First-principles data

crystal	symmetry	case	theory	remark	result
RaSb2O6(11-20) surface	#162	8.0 Å thick film	r2SCAN	-	surface formation energy 1.14 J/m²
W3V3N4	#99	neutral vacancy on the W sublattice (site 3 of 3), simulation box of 40 atoms	r2SCAN-L	-	DOS within ~0.4 eV of EF 0.510 states/eV per atom
AlNiNO(101) surface	#129	15.6 Å thick film	LDA	-	E_vac − EF 4.46 eV
V16SiC4	C2/m	neutral V vacancy (site 3 of 6), 42-atom cell	BLYP	-	DOS within ~0.4 eV of EF 0.832 states/eV per atom
CoZrBC	#129	-	PBEsol	-	DOS within ~0.2 eV of EF 0.300 states/eV per atom; G_VRH 134.5 GPa; VRH-averaged elastic modulus E 341.6 GPa; elastic tensor component C11 411.3 GPa; elastic tensor component C12 171.6 GPa; elastic tensor component C13 154.8 GPa
wolframite-type NbScO4(110) surface	-	3.7 Å thick film	MACE-MPA-0+D3(BJ) (machine-learned potential)	-	surface formation energy 1.32 J/m²
Al3MoSc2	#166	neutral vacancy on the Sc sublattice, vs. pure elements, 24 atoms/cell	MS-B86bl	doubtful: it includes the strain energy of another functional's geometry	formation enthalpy 3.22 eV
Ti5Te8	#12	neutral vacancy on the Te sublattice (site 2 of 3), simulation box of 26 atoms	HSE12s	-	DOS within ~0.4 eV of EF 0.428 states/eV per atom
ZnCd2SSe2	#36	Ga-on-Zn substitution, on 1 of 6 sublattice sites	MS-PBEl	doubtful: it includes the strain energy of another functional's geometry	substitutional energy 1.18 eV
PtCsF6	#166	-	HSE06	-	calculated energy band gap 0.00 eV
Cs2BaI4	C2/m	(010) surface, 10.2 Å film	PBEsol	-	calculated direct gap Eg,dir 3.457 eV
VAg2BaS4	#23	-	PBEsol	-	calculated energy band gap 0.00 eV